First-principles data

Q: What does r2SCAN ΔSCF on r2SCAN+rVV10 geometries give for a surface Zr atom (bonded to 6 O, and to N of the adsorbate; 1.7 Å below the adsorbate-free surface's top heavy atom) beside the adsorbed product of the step OH* + aniline → NHPh* + H2O on hydroxylated monoclinic ZrO2(-111) surface (4.5 bridging OH/nm²) (coverage 0.75 per nm²) (remark: its lab check passed, but had no case like this; its calibration, in a metal, may not carry over; the product may have lower forms; less sure for a transition metal in a compound)?
A: The Zr 3d5/2 XPS peak position on a binding-energy scale zeroed at the adsorbate-free surface's vacuum level and calibrated with one measured line is 185.77 eV.